We ran PBEsol on Gd3SnC (Pm-3m, cubic) and found that its density is 8.612 g/cm³, its mean distance to the nearest neighbour is 2.642 Å, its lattice constant a is 4.879 Å and its mean distance from the C site to its 6 nearest neighbours is 2.440 Å. Experiment gives it a = 4.93 Å (cubic antiperovskite). We ran rVV10 on C20H8S2 (P21/c) (at 2 GPa) and found that its mean electron effective mass is 5.61 m_e. When CrTi2NbN4 (C2/m, monoclinic) is calculated with PBEsol+SOC, the net magnetic moment is 0.10 μB/atom. We ran r2SCAN+D3(BJ) on Ti4S6TeSe (P1) and found that its hole mass (harmonic mean over directions) is 0.630 m_e. We ran r2SCAN+D3(BJ) on antimony pentachloride (SbCl5) (P21/c, monoclinic) (at 4 GPa) (remark: without LO-TO splitting) and found that its highest zone-center phonon frequency is 407 cm-1. When HfFe2In (P4/mmm, tetragonal) is calculated with PBEsol, the volume is 14.6 Å³/atom. We ran SevenNet-l3i5 (machine-learned potential) on Nb3Co2RuSi3 (P3m1, trigonal) (remark: without LO-TO splitting) and found that its highest zone-center phonon frequency is 349 cm-1. When Cd5Be3S7Te (Cm) (-1% uniaxial strain along [010]) is calculated with HSE06, the computed band gap is 2.30 eV. When AlHf2NbO8 (I-4m2, tetragonal) is calculated with HSE06, the lattice constant a is 6.701 Å, the lattice constant c is 6.376 Å, the density is 7.016 g/cm³, the mean distance to the nearest neighbour is 1.837 Å, the shortest distance from O to its first shell of neighbours is 1.765 Å and the longest distance from O to its first shell of neighbours is 1.810 Å. We ran PBEsol on W2Pt4Ni3 (C2/m, monoclinic) (-1.2% axial strain in the [100] direction) and found that its volume is 13.5 Å³/atom. When Ta2RuCo3 (R-3m) is calculated with SCAN (remark: doubtful: it includes the strain energy of another functional's geometry), the formation energy is -0.09 eV/atom. When CoRuZrSi2 (F222, orthorhombic) is calculated with HSE06, the density of states within about 0.4 eV of the Fermi level is 0.311 states/eV per atom. We ran HSE06 on BeZn2SeTe2 (P3m1, trigonal) and found that its mean electron effective mass is 0.16 m_e. We ran PET-MAD-S 1.6 (machine-learned potential) on In2GaN3 (Immm, orthorhombic) and found that its bulk modulus is 202 GPa. When ordered GaTe0.375Se0.625 (P3m1, trigonal) ((0001) biaxial strain, ε = +4.5%) is calculated with r2SCAN+D3(BJ), the strain normal to the (0001) plane is -2.544 %. We ran MACE-MPA-0 (machine-learned potential) on Gd3Cd7 (Cmmm) (remark: without LO-TO splitting) and found that its highest zone-center phonon frequency is 128 cm-1. When ordered Zr0.5Ti0.5PtPd2 (P4/mmm, tetragonal) is calculated with TM (remark: doubtful: it includes the strain energy of another functional's geometry), the formation energy is -0.80 eV/atom. We ran HSE06 on GaAl2P3 (Cc, monoclinic) (+1% axial strain in the [100] direction) and found that its computed band gap is 2.26 eV. We ran PBEsol on pyrite-type magnesium ditelluride (Pa-3, cubic) and found that its hole mass (harmonic mean over directions) is 0.595 m_e. When Mn2Ag2AsS6 (C2, monoclinic) is calculated with PBEsol, the density of states within about 0.4 eV of the Fermi level is 0.543 states/eV per atom and the spin polarisation near the Fermi level is -37.54 %. When MnPd3Ni12 (P4/mmm, tetragonal) is calculated with HISS, the density of states within about 0.4 eV of the Fermi level is 0.237 states/eV per atom, the spin polarisation near the Fermi level is -12.45 % and the largest spin moment on one atom is 4.307 μB. When CsPbI3 (Cmcm) is calculated with r2SCAN, the density is 5.092 g/cm³, the mean distance to the nearest neighbour is 3.375 Å, the lattice constant a is 4.783 Å, the lattice constant b is 15.84 Å, the lattice constant c is 12.41 Å and the shortest distance from Pb to another atom is 3.225 Å. We ran r2SCAN on AgAl2S3I (Cm, monoclinic) and found that its volume is 24.6 Å³/atom. When CuNi2Se4 (C2/m, monoclinic) is calculated with HSE06, the density of states within about 0.2 eV of the Fermi level is 0.442 states/eV per atom.